Calculated properties

trigonal cesium calcium terbium bromide (CsCaTbBr6) in P-31c, No. 163 by r²SCAN+rVV10 => electron mass (in the ab plane) 5.9 m_e, electron mass (along c) 10 m_e